Computed values

At the SCAN level, L12 Pd3Fe (space group Pm-3m) shows a V/N of 14 Å³ per atom.

According to PET-OMat-S (machine-learned potential), In2AlSb3 (space group C222) has a V/N of 34 Å³ per atom.